Computed values

F at the asymmetric 52.2° grain boundary (3 $\bar{4}$ 0)/(2 $\bar{1}$1 10) (Σ75) in fcc Cu, lowest configuration found in the search, areal density 8.34 solute atoms/nm² / r2SCAN (remark: the solute changed the boundary's structure) / shortest F–Cu interatomic distance 1.96 angstrom / average atoms-in-molecules (AIM) charge of the F solutes -0.73 e / average Voronoi volume per F solute atom 12.0 Å³